{"compound": "In2Ga4Se3S3", "system": "isolated sheet", "method": "RPBE", "ΔE_mix vs. isostructural 2D In2SeS and 2D Ga2SeS [meV atom⁻¹]": 11.82}